Simulation summary

## tetragonal SrTiO₃ [I4/mcm], vacancy-hydrogen pair (Va_Ti–Hᵢ), charge -3, atom: Sr with 12 O at 2.55 to 3.01 Å, 3.2 Å from the defect
HSE06 ΔSCF on r2SCAN geometries results
remark: such values missed their lab check, which had only other elements
Sr 3d core-level shift relative to the perfect crystal: 0.03 eV